BaZnGa2Ge in Imm2; r²SCAN; avg. Im ε_inter for λ from 800 to 2500 nm: 28
Sr2ZnGa3Ge4 in P-4m2; r²SCAN; avg. Im ε_inter for λ from 800 to 2500 nm: 21
Rh2HfGe in Cmcm; r²SCAN; avg. Im ε_inter for λ from 800 to 2500 nm: 16
RhPdGa₂ in P4/mmm; r²SCAN; avg. Im ε_inter for λ from 800 to 2500 nm: 17
LuNiGe₂ in Cmcm; r²SCAN; avg. Im ε_inter for λ from 800 to 2500 nm: 30
Y₃Ga₄Al₄ in Immm; r²SCAN; avg. Im ε_inter for λ from 800 to 2500 nm: 46
La₂Rh₄ZnGa₃ in P4̄m2; r²SCAN; avg. Im ε_inter for λ from 800 to 2500 nm: 40
Zr₂Rh₃In₂ in R3̄m; r²SCAN; avg. Im ε_inter for λ from 800 to 2500 nm: 29
ScRh₆Al₅ in Cmmm; r²SCAN; avg. Im ε_inter for λ from 800 to 2500 nm: 24
Y₃Rh₂Ir in P3̄m1; r²SCAN; avg. Im ε_inter for λ from 800 to 2500 nm: 42
Ba2InGa2As4 in C2/m; r2SCAN+rVV10; avg. Im ε_inter for λ from 800 to 2500 nm: 9.3
TaRuRhGa in I4̄m2; r²SCAN; avg. Im ε_inter for λ from 800 to 2500 nm: 9.3
Ag₅Ga in C2/m; r²SCAN; avg. Im ε_inter for λ from 800 to 2500 nm: 32
CaAgGe₂ in Pnma; r²SCAN; avg. Im ε_inter for λ from 800 to 2500 nm: 18
Th2RuB10 in Pbam; r²SCAN; avg. Im ε_inter for λ from 800 to 2500 nm: 21
ScB₂C₂ in Pbam; r²SCAN; avg. Im ε_inter for λ from 800 to 2500 nm: 5.9
ZnGa₃Al₄ in Pmna; r²SCAN; avg. Im ε_inter for λ from 800 to 2500 nm: 85
HfAuSi in Pnma; r²SCAN; avg. Im ε_inter for λ from 800 to 2500 nm: 26
Zr4Fe4Si7 in I4/mmm; r²SCAN; avg. Im ε_inter for λ from 800 to 2500 nm: 36
Mg3Ir3Cu2B in P-62m; r²SCAN; avg. Im ε_inter for λ from 800 to 2500 nm: 36
Sr₃Ni₂P₃ in Cmcm; r²SCAN; avg. Im ε_inter for λ from 800 to 2500 nm: 12
Eu3Ga8 in Immm; r²SCAN; avg. Im ε_inter for λ from 800 to 2500 nm: 30
MgMoB₄ in Immm; r²SCAN; avg. Im ε_inter for λ from 800 to 2500 nm: 35
Ti₃Ta₃Pt₂ in R32; r²SCAN; avg. Im ε_inter for λ from 800 to 2500 nm: 53
Sc₂MoNi₉ in P4/mmm; r²SCAN; avg. Im ε_inter for λ from 800 to 2500 nm: 44
La₂Rh₂Zn₃ in C2/m; r²SCAN; avg. Im ε_inter for λ from 800 to 2500 nm: 32
Pd₅SnSb in P4/mmm; r²SCAN; avg. Im ε_inter for λ from 800 to 2500 nm: 44
Ba₄Rh₂Ag₅ in P2/m; r²SCAN; avg. Im ε_inter for λ from 800 to 2500 nm: 20
Fe₃Ni₄ in I4/mmm; r²SCAN; avg. Im ε_inter for λ from 800 to 2500 nm: 29
YRuPd₂Ga₄ in R3̄m; r²SCAN; avg. Im ε_inter for λ from 800 to 2500 nm: 25
ScPt₂Si₃ in C2/m; r²SCAN; avg. Im ε_inter for λ from 800 to 2500 nm: 24
ScRh₅Al₄ in P4/mmm; r²SCAN; avg. Im ε_inter for λ from 800 to 2500 nm: 29